Crystal  Symmetry  Case  Functional  Atomic volume [A^3/atom]
Ge4 Nb1 Ni4 W3  Pm, No. 6  (001) in-plane biaxial strain of -0.75%  SevenNet-l3i5 (machine-learned potential)  14
Cd5 Se4 Te4 Zn3  Cm, No. 8  -  DFT (r2SCAN)  29
Ag4 Au1 Zn4  I4/mmm, No. 139  -  DFT (r2SCAN)  16
Ti2NbN3  Immm  -2% biaxial strain in the (010) plane  DFT (r2SCAN)  10